- clean W(110) surface, reaction [C5H14NSi]* + HfCp2Cl2 → Cl* + [C5H14NSi]Hf(C5H5)2Cl* (HfCp2Cl2 = dichlorobis(cyclopentadienyl)hafnium) at a full inhibitor layer of (dimethylamino)trimethylsilane (bound by SiMe3(NMe2) → SiC5H14N* + ½ H2; 2.0 per nm²), 1.48 nm² periodic slab model: rev-vdW-DF2//r2SCAN+rVV10 (remark: not checked against measurements; the top may be a constrained point on the way into the layer) E_TS − E(separated reactants) 0.85 eV, surface reaction barrier starting from the adsorbed state 1.36 eV